Calculated properties

1. PbLa2S4 (I-42d), (112) surface: r2SCAN+rVV10 surface formation energy 0.8 J/m2
2. Na7Ge3Se7 (P-1), (010) surface plane: r2SCAN+rVV10 surface formation energy 0.4 J/m2